Simulation summary

| compound | symmetry | case | theory | room-temperature resistivity [μΩ cm] |
|---|---|---|---|---|
| WP₂ (tungsten diphosphide) | C2/m, monoclinic | sheared by +5.4% between the [100] and [010] axes | DFT (PBEsol) | 48 |
| Au₂SbSi | R3m, rhombohedral | at the lattice parameters of Au₂GaSb | DFT (PBEsol) | 30 |